First-principles data

| Crystal | Symmetry | Theory | Net moment [μB/atom] |
|---|---|---|---|
| TiCu4Zn8 | I4/mmm | DFT (r2SCAN) | 0.00 |
| hollandite BaO12Ru6 | P4/n | DFT (r2SCAN) | 0.00 |